Simulation summary

Formula, Space group, Case, Method, Remark, Bader charge of the Zr atom in charge state +3 [e]
ferroelectric LiNbO₃, R3c, Zr substitutional on Nb, DFT-r2SCAN, this charge state isn't settled, 2.64